{"compound": "amorphous InGaZnO_x (In/Ga/Zn molar ratio 1/4/1)", "system": "O atom (bonded to 1 In and 2 Ga; 3.15 Å from the defect) at an O vacancy holding two H (charge +2; as one H on metal and a hydroxyl; the missing O was bonded to 2 Ga and 1 Zn; nearest metals Ga at 1.8 Å, Ga at 1.9 Å, Zn at 2.6 Å, Ga at 2.9 Å and Ga at 3.7 Å)", "method": "r²SCAN", "remark": "such values missed their lab check; a learned potential made the glass", "¹⁷O NMR quadrupolar coupling parameter C_Q [MHz]": 4.11, "quadrupole asymmetry parameter η": 0.39}
{"compound": "V_N defect in the interface region of Si₃N₄ on Si(111)", "system": "0.8 Å into the amorphous Si₃N₄ from interface 1, site bonded to 3 Si, EF at the VBM of Si, vs. N₂ molecules", "method": "r²SCAN", "remark": "one site in one model; not checked against measurements", "ΔEf, charge state +1 [eV]": 2.79, "ΔEf, charge state 0 [eV]": 3.75, "ΔEf, charge state -1 [eV]": 4.50}
{"compound": "monoclinic ZrO2", "space_group": "P21/c", "system": "La on Zr's site next to Ti on Zr's site, charge -2, spin 1/2, about C1 symmetry, nucleus: O with 1 Ti at 2.02 Å and 2 Zr at 2.02 to 2.14 Å, 2.02 Å from the atom with the most spin", "method": "DD-PBE0 on HSE06 geometries", "a_iso(¹⁷O) [MHz]": 2.32, "anisotropic part b of the ¹⁷O hyperfine interaction (A∥ = a_iso + 2b) [MHz]": -1.68, "¹⁷O CQ [MHz]": -0.54, "Voronoi atomic spin population ρ [electrons]": 0.010}
{"compound": "fluorinated rutile SnO₂(110) surface with F coverage of 9.3 nm⁻²", "system": "reaction Sn* + 4 F* + 4 HBr(g) → Sn vacancy + SnBr4(g) + 4 HF(g) at a top Sn atom (originally bonded to 5 O and 1 F), 1.29 nm² supercell", "method": "r²SCAN+rVV10", "remark": "this method missed its lab check on which materials etch; sensitive to the slab's thickness", "overall reaction energy, normalized per atom removed [eV]": 3.80}
{"compound": "α-phase Ga₂O₃ (space group R-3c) with 4.17% of the O atoms replaced by F (2.6×10²¹ cm⁻³)", "system": "neutral dopants on a regular lattice, r2SCAN cell of the dopant-free crystal, SOC off", "method": "r²SCAN", "remark": "not checked against measurements", "n/ND": 1}
{"compound": "monolayer GaSe-type AlSe on a polar monolayer of CuInP2Se6", "system": "√3×√3 on 1×1 cells, rotated by 30°, the polar layer strained to fit, the polar layer's dipole towards GaSe-type AlSe, which lies on its side with the Cu", "method": "r²SCAN+rVV10", "remark": "not checked against measurements", "conduction band offset (GaSe-type AlSe's edge minus the polar layer's) [eV]": 0.472, "conduction band edge of GaSe-type AlSe relative to the vacuum below the polar layer [eV]": -4.217}
{"compound": "CHCHNCH adsorbed on the Al-terminated NiAl(100) surface", "method": "rev-vdW-DF2", "remark": "this method missed its lab check", "E_form (ref. CH₄(g), NH₃(g), H₂(g)) [eV]": 2.75}
{"compound": "added argon atom in amorphous MoN", "system": "average over simulation cells, zero-point energy not included", "method": "RPBE on rescaled r²SCAN geometries", "remark": "not checked against measurements; the glass itself settled at a site, which makes this unsure; a most stable site has a host atom moved to another place, and a lower one may have been missed; a site's energy may be too low, if the glass itself settled; a learned potential made the glass", "solution energy at the most stable site per atom, relative to Ar gas [eV]": 3.89}
{"compound": "rearranged form of amorphous HfO2 with F, then modified (added HF: 1.7 per nm²)", "system": "recoil ejection of HfF5 from the surface, kick along the outward normal to the group HfF5 as a whole with ligands that it shared with its neighbours, which has 1 Hf-O and 4 F-Hf bonds to the surface and whose Hf lies 1.84 Å below the highest atom, 1.19 nm² cell at 0 K, one trajectory after a recoil of 10.25 eV", "method": "r²SCAN molecular dynamics", "remark": "may be off, as the trajectory didn't conserve energy well; a learned potential made the glass", "ΔE_pot(t = 221.8 fs) [eV]": 6.77, "ΔE_pot(t = 283.3 fs) [eV]": 7.25, "ΔE_pot(t = 355.3 fs) [eV]": 7.19}
{"compound": "beta-gallia", "system": "defect pair of a Zr atom occupying a Ga lattice site and interstitial O, ground-state configuration in each charge state", "method": "HSE", "remark": "not checked against measurements", "ΔV_rel (q = -1, EF = EV) [Å^3]": 18.9, "relaxation volume ΔV_rel of the -1 charge state, Fermi energy at the conduction band edge [Å^3]": 11.4, "slope of defect formation energy vs. (001) biaxial tensile strain, charge state -1, Fermi level at VBM [meV/%]": -312, "strain coefficient of the formation energy for uniaxial stress along [100], tension positive, charge state q = -1, EF = VBM [meV/%]": -57}
{"compound": "amorphous Ga-Zn oxide (Ga:Zn = 5:1)", "system": "O atom (bonded to 2 Ga and 1 Zn at 1.80 to 1.92 Å), defect-free, quenched sample 3", "method": "HSE06 on r²SCAN geometries", "remark": "such values missed their lab check; a learned potential made the glass", "¹⁷O NMR quadrupolar coupling parameter C_Q [MHz]": 5.50}
{"compound": "orthorhombic disilicon dinitride oxide", "space_group": "Cmc2₁, orthorhombic", "system": "Ni atom occupying a Si lattice site, charge 0, spin 2, about C1 symmetry, nucleus: N with 2 Si at 1.70 Å and 1 Ni at 1.84 Å, 1.84 Å from the atom with the most spin", "method": "PBEsol on HSE06 geometries", "¹⁴N Fermi contact hyperfine constant [MHz]": 9.50, "¹⁴N dipolar HFCC A_dip (A∥ = A_iso + 2A_dip) [MHz]": -2.16, "¹⁴N nuclear quadrupole coupling constant [MHz]": -0.82, "Voronoi atomic spin population ρ [electrons]": 0.355}
{"compound": "amorphous In-Ga-Zn oxide (In:Ga:Zn = 1:1:4)", "system": "O atom (bonded to 1 Ga and 2 Zn; 1.81 Å from the defect) at interstitial H (charge +1; as a hydroxyl; nearest metals Zn at 2.3 Å, Ga at 2.6 Å, Ga at 2.7 Å, In at 2.9 Å and Zn at 2.9 Å)", "method": "r²SCAN", "remark": "not checked against measurements; a learned potential made the glass; without the cell's charged background, about 0.2 eV higher per unit of positive charge; with the core hole its sign may differ", "initial-state O 1s core-level binding energy shift relative to the O average in the defect-free film [eV]": 0.18, "O 1s binding energy shift without final-state effects, relative to the same atom in the absence of the defect [eV]": 0.46}
{"compound": "anatase titanium(IV) oxide", "space_group": "I4₁/amd, tetragonal", "system": "Cr atom occupying a Ti lattice site, charge +1, spin 1/2, about Cs symmetry, nucleus: Ti with 6 O at 1.87 to 2.02 Å, 3.0 Å from the atom with the most spin, mean of 2 alike", "method": "DD-PBE0 on HSE06 geometries", "remark": "hardly checked against measurements for such a metal", "⁴⁷Ti Fermi contact term a_iso [MHz]": -7.02, "dipolar hyperfine constant T for ⁴⁷Ti (A∥ = a_iso + 2T) [MHz]": -0.61}
{"compound": "In-Zn-O in the amorphous phase (In:Zn at. ratio 2:1)", "system": "O atom (bonded to 3 In and 1 Zn; to 2 In and 1 Zn without the defect; 2.97 Å from the defect) at an O vacancy with one H 3.1 Å away (charge -1; as H on metal; the missing O was bonded to 3 In; the metals nearest to the vacant site are In at 1.5 Å, In at 2.1 Å, In at 2.4 Å, Zn at 2.4 Å and In at 3.6 Å)", "method": "r²SCAN", "remark": "such values missed their lab check; a learned potential made the glass; it may ionize in a larger cell; metals trap two of the electrons, and in HSE06 such forms are almost never as stable as charge +1; includes a lasting rearrangement of the glass", "¹⁷O NMR quadrupolar coupling parameter C_Q [MHz]": -1.52, "quadrupole asymmetry parameter η": 0.55}
{"compound": "monoclinic indium gallium zinc oxide", "space_group": "P2/m, monoclinic", "system": "defect pair of a Hf atom occupying an In lattice site and interstitial O, ordered-cation cell, In site, coordination number 6 (O), d_avg = 2.19 Å, M = 1 μB (q = +2), M = 0 μB (q = +1)", "method": "DD-r²SCAN", "remark": "such values missed their lab check", "vertical emission energy for recombination of a conduction band electron with the defect in charge state +2 [eV]": 1.41, "vertical absorption energy for exciting a valence band electron to the defect at charge +2 [eV]": 2.67}